Simulation summary

Zr₂VRe₃ [P6₃/mmc, hexagonal] by DFT (LDA) (remark: doubtful: it includes the strain energy of another functional's geometry) → ΔEf -0.32 eV per atom
HfSnSe₂Te₂ [Pm, monoclinic] by PBE+D3(BJ) → ΔEf -0.62 eV per atom
Ga4Al2P3Sb2As [Cm] by MACE-MPA-0 (machine-learned potential) → ΔEf -0.34 eV per atom
Ti₂GeO₆ [C2, monoclinic] by SevenNet-0 (machine-learned potential) → ΔEf -2.59 eV per atom